Computed values

[r²SCAN] KLiO (potassium lithium oxide) (space group P4/nmm, #129): ΔE vs. competing phases = 18 meV/atom
[r²SCAN] Ta₂N₃F (space group C2/m, #12): ΔE vs. competing phases = 26 meV/atom
[r²SCAN] NiRh2Sb3Te3 (space group Pmn21): ΔE vs. competing phases = 29 meV/atom